Simulation summary

HgFe2O4 (Fd-3m) | r²SCAN+U | shear modulus G 44 GPa | Young's modulus E 121 GPa
orthorhombic Fe₃Al₃Si₂ (Pnna) | r2SCAN | shear modulus G 95 GPa | Young's modulus E 234 GPa
cubic CaSiF₆ (Pn3̄) | r2SCAN | shear modulus G 19 GPa | Young's modulus E 41 GPa
monoclinic NaHoGe₂Te₄ (Pm) | r²SCAN+rVV10 | shear modulus G 19 GPa | Young's modulus E 49 GPa
orthorhombic CsCuTiSeS₂ (Cmc2₁) | r²SCAN+rVV10 | shear modulus G 22 GPa | Young's modulus E 54 GPa
rhombohedral In₄TeSe₃ (R3̄m) | r²SCAN+rVV10 | shear modulus G 14 GPa | Young's modulus E 36 GPa
orthorhombic SrNiO₃ (Pnma) | r2SCAN | shear modulus G 51 GPa | Young's modulus E 130 GPa
MgV2O6 (P-3) | r2SCAN | shear modulus G 72 GPa | Young's modulus E 182 GPa